crystal & symmetry & system & experiment & method & remark & result \\
\hline
orthorhombic RhGe (rhodium germanide) & Pnma & - & - & GGA-PBE & - & electronic density of states near the Fermi level (within about 0.2 eV) 0.491 states/eV per atom \\
epsilon-Cu$_3$Sn & Pmmn & (100) slab, slab thickness = 8.5 Å & - & LDA (VWN) & - & electronic density of states near the Fermi level (within about 0.2 eV) 0.319 states/eV per atom \\
monoclinic ZrTi$_2$FeNi$_2$ intermetallic & P2$_1$/m & (010) slab, slab thickness = 6.2 Å & - & GGA-PBEsol & doubtful & electronic density of states near the Fermi level (within about 0.2 eV) 0.861 states/eV per atom \\
hexagonal NaHg$_2$ intermetallic & P6/mmm & - & - & GGA-PBE & - & electronic density of states near the Fermi level (within about 0.2 eV) 0.341 states/eV per atom; average Fermi velocity 9.471 10⁵ m/s \\
alpha′-CoFe & - & - & ordered moment = 2.9 μB (for Fe) & WC & - & electronic density of states near the Fermi level (within about 0.2 eV) 0.661 states/eV per atom; degree of spin polarisation around E$_F$ -54.96 %; largest atomic spin magnetic moment 2.799 μ_B \\
AuCu3-type LaPd$_3$ & - & - & - & GGA-PBEsol & doubtful & electronic density of states near the Fermi level (within about 0.2 eV) 0.246 states/eV per atom \\
trigonal MnCoS$_2$ (manganese cobalt sulfide) & P$\bar{3}$m1 & (10$\bar{1}$0) slab, slab thickness = 5.7 Å & - & GGA-PBEsol & - & electronic density of states near the Fermi level (within about 0.2 eV) 0.700 states/eV per atom; degree of spin polarisation around E$_F$ 27.38 %; largest atomic spin magnetic moment 1.739 μ_B \\
trigonal WTiN$_2$ (tungsten titanium nitride) & P$\bar{3}$m1 & (10$\bar{1}$0) slab, slab thickness = 9.8 Å & - & GGA-PBEsol & - & electronic density of states near the Fermi level (within about 0.2 eV) 0.360 states/eV per atom \\
CoSi2 & P-3m1 & (11-20) surface, 7.0 Å film & - & LDA & - & electronic density of states near the Fermi level (within about 0.2 eV) 0.764 states/eV per atom \\
monoclinic TiGeSi & C2/c & (001) slab, slab thickness = 6.5 Å & - & GGA-PBEsol & - & electronic density of states near the Fermi level (within about 0.2 eV) 0.953 states/eV per atom \\
TaWO4 & Cmmm & - & - & LDA & - & electronic density of states near the Fermi level (within about 0.2 eV) 0.443 states/eV per atom \\
orthorhombic TaNb$_2$CN$_2$ & Imm2 & (010) slab, slab thickness = 4.4 Å & - & r²SCAN & - & electronic density of states near the Fermi level (within about 0.2 eV) 0.241 states/eV per atom \\
TaSi2 & - & (0001) film, about 9 Å thick, with Sn for the outermost Si & - & revPBE & - & electronic density of states near the Fermi level (within about 0.2 eV) 0.695 states/eV per atom \\
hexagonal Hf$_3$As$_2$S$_3$ & P$\bar{6}$2m & - & - & GGA-PBE & - & electronic density of states near the Fermi level (within about 0.2 eV) 0.155 states/eV per atom; second-order elastic constant C$_{11}$ 213.4 GPa; second-order elastic constant C$_{12}$ 95.10 GPa; second-order elastic constant C$_{13}$ 40.42 GPa; second-order elastic constant C$_{33}$ 125.6 GPa; second-order elastic constant C$_{44}$ -10.77 GPa \\
LaPt2GeSi & Pmm2 & (010) surface, 6.5 Å film & - & GGA-PBE & - & electronic density of states near the Fermi level (within about 0.2 eV) 0.675 states/eV per atom \\
W$_3$Ge$_2$Si$_4$ & - & slab cut parallel to the (100) plane, film thickness ca. 12 Å, Miller indices {112} in the underlying tetragonal lattice, Pt substitution at the outermost Si positions & - & GGA-PBE & - & electronic density of states near the Fermi level (within about 0.2 eV) 0.545 states/eV per atom \\